| Formula | Symmetry | Case | Method | Remark | Result |
|---|---|---|---|---|---|
| monoclinic HfO$_2$ | P2$_1$/c | Mg-vacancy pair (Mg$_{Hf}$–V$_{O}$), charge -1, spin 1/2, on the O site with 3 Hf at a mean 2.08 Å, about C1 symmetry, nucleus: Hf with 7 O at 2.05 to 2.25 Å, 3.38 Å from the atom with the most spin | DD-PBE0 on HSE06 geometries | - | spin density integrated over the atom's Voronoi cell 0.007 electrons |
| diamond cubic Si | Fd-3m | Sb on Si's site next to interstitial N, charge +1, spin 1/2, about Cs symmetry, nucleus: Si with 4 Si at 2.34 to 2.36 Å, 5.7 Å from the atom with the most spin, mean of 2 alike | HSE | sensitive to the k-mesh | spin density integrated over the atom's Voronoi cell 0.012 electrons; PAW-sphere s spin population of the atom 0.001 electrons; integrated p spin density inside the atomic PAW sphere 0.003 electrons; atomic d spin population ρ$_d$ (PAW sphere) 0.001 electrons |